First-principles data

Compound & System & Functional & Remark & Energy relative to AbbA BcA stacking [meV per unit cell] & Interlayer spacing between the facing atomic planes [Å] & Electrostatic potential step (vacuum above minus below) [mV] \\
\hline
bilayer of PtSSe (Se-Pt-S from the bottom) on GaS in AbbA AbC stacking & anion positions in capital letters, lowest plane first, strained to remove the lattice mismatch & r2SCAN+rVV10 & not checked against measurements & 65.13 & 3.862 & -778.9 \\